PbSnSi6 in R3m (cell parameters taken from SnGeSi6) was studied in GGA-PBE, where its calculated energy band gap equals 0.00 eV.